Simulation summary

At the PBEsol ΔSCF on r²SCAN+rVV10 geometries level, an F atom (bonded to Ge, and to Cu of the surface; F-Ge 1.97 Å, F-surface Cu 2.01 Å; one of 2 alike) of intact adsorbed GeF4 on pristine Cu(111) (adsorption density 1.14 nm⁻²) (remark: its lab check passed, but had no case like this; at best metastable, as a reacted form is lower) shows a core-level F 1s binding energy (from the Fermi level, calibrated to one measured line) of 683.01 eV. According to r²SCAN+rVV10, Si-doped m-ZrO2 (P21/c), 6.25 cat% Si (film constrained in plane to the (111) net of the polar phase, biaxially strained by -2%, own lowest-energy orientation, alloy modeled by one Zr30Si2O64 SQS) (remark: the monoclinic phase is strongly distorted) has a mean Bader charge of Si of 3.29 e, a mean Bader charge of Zr of 2.69 e and a mean Bader charge of O of -1.36 e.